First-principles data

When H2S adsorbed on bare β-Ga2O3(010) (coverage 0.73 per nm², reacted: split into SH (on Ga) and H (on O), 1 S-H bond opened) is calculated with r2SCAN+rVV10 (remark: not checked against measurements; the surface is metastable, as it has a lower form; other products may be lower), the reactive adsorption energy relative to the gas-phase molecule (negative = exothermic) is -2.76 eV.
We ran harmonic transition-state theory on rev-vdW-DF2 on the reaction SiH4* → SiH3* + H* on Mo(110) precovered with 10.7 O per nm² (1.12 nm² cell) (remark: this method missed its lab check on clean surfaces' barriers; the layer has a lower arrangement that the search missed; any barrier to entering the layer is left out) and found that its log10 of the reactive uptake coefficient at 300 °C, excluding site blocking by the layer is -0.9.
We ran r2SCAN+rVV10 on a Cl atom (bonded to Si, and to Al of the surface) of intact adsorbed SiMe3Cl on bare α-Al2O3(0001) (coverage 0.73 per nm²) (remark: at best metastable, as a reacted form is lower) and found that its chlorine–silicon bond length is 2.17 Å, its length of the Cl-Al bond to the substrate is 2.36 Å and its vertical position with respect to the top non-H surface atom prior to adsorption is 2.6 Å.
We ran DD-PBE0 + transition-state theory with r2SCAN prefactors on H interstitial in amorphous In$_{2}$O$_{3}$ (independent structural model 2 with 180 atoms) (remark: a learned potential made the glass; the activation energy is too high, to judge by measurements) and found that its log10(D [cm²/s]) (q = +1, T = 100 °C) is -17.8, its log10(D [cm²/s]) (q = +1, T = 200 °C) is -14.3, its log10(D [cm²/s]) (q = +1, T = 300 °C) is -12.1 and its log10(D [cm²/s]) (q = +1, T = 400 °C) is -10.6.